formula; space group; method; remark; effective mass of electrons [mₑ]
ZrSnSe4; #11; TASK; doubtful; 0.90
Mn2SnS6; #12; r2SCAN+rVV10; doubtful; 0.56